First-principles data

Within r2SCAN+U (on a learned potential's structures, which DFT didn't relax again where its forces were small, with any size correction from that potential's own relaxations), V₄Mn₃Ni₃O₁₆ (space group R32) (ion: Cu, by: interstitial, directions: 1) is found to have a copper interstitial migration energy along the most favorable pathway of 2.39 eV.
Al3VO6 (space group R3) (ion: Cu, by: interstitial, directions: 1) was studied in SCAN (on a learned potential's structures, which DFT didn't relax again where its forces were small, with any size correction from that potential's own relaxations), where its copper interstitial migration energy along the most favorable pathway equals 2.20 eV.
BiLa₂LiO₆ (space group P2₁/c) (ion: Cu, by: interstitial, directions: 1) was studied in r2SCAN (on a learned potential's structures, which DFT didn't relax again where its forces were small, with any size correction from that potential's own relaxations), where its copper interstitial migration energy along the most favorable pathway equals 1.25 eV.
α-gallium(III) oxide (space group R3̄c) (ion: Cu, by: interstitial, directions: 1) was studied in r2SCAN (on a learned potential's structures, which DFT didn't relax again where its forces were small, with any size correction from that potential's own relaxations), where its copper interstitial migration energy along the most favorable pathway equals 1.26 eV.
Within r2SCAN+U (on a learned potential's structures, which DFT didn't relax again where its forces were small, with any size correction from that potential's own relaxations), VAlO₃ (space group R3̄) (ion: Cu, by: interstitial, directions: 1) (remark: here with no correction for the supercell's size) is found to have a copper interstitial migration energy along the most favorable pathway of 1.66 eV.
Within r2SCAN (on a learned potential's structures, which DFT didn't relax again where its forces were small, with any size correction from that potential's own relaxations), Zr2Mo3C5 (space group P-6m2) (ion: Cu, by: interstitial, directions: 1) is found to have a copper interstitial migration energy along the most favorable pathway of 3.12 eV.
Within r2SCAN (on a learned potential's structures, which DFT didn't relax again where its forces were small, with any size correction from that potential's own relaxations), Sm2O2(CO3) (space group Pbcn) is found to have a copper interstitial migration energy along the most favorable pathway of 0.77 eV.
Within r2SCAN (on a learned potential's structures, which DFT didn't relax again where its forces were small, with any size correction from that potential's own relaxations), X2-YSO (space group C2/c) is found to have a copper interstitial migration energy along the most favorable pathway of 0.96 eV.